Calculated properties

(101) face of low cristobalite (SiO2) bearing 4.9 F atoms per nm², etch step (*O)SiF3 + CF3(g) → *O• + SiF3(CF3)(g) (CF3• breaking the last Si-O back bond, from the Si side; once the site has reacted with 2 HF), simulation box with 1.63 nm² in-plane area by r2SCAN+rVV10 (remark: charges from the smooth valence density) => Bader charge of the reacting Si atom at the transition state 3.19 e, Bader charge of the reacting O atom at the transition state -1.05 e, Bader charge of the reacting C atom at the transition state 1.28 e
otherwise H-terminated 4H-SiC(11-20), reaction H(g) + F* → HF(g) (abstraction by a radical) at a surface Si atom, co-adsorbed H on an adjacent C, slab supercell with 1.07 nm² surface area per side by r2SCAN+rVV10 => Bader charge of the reacting Si atom at the transition state 2.67 e, Bader charge of the reacting F atom at the transition state -0.81 e, Bader charge of the reacting H atom at the transition state 0.32 e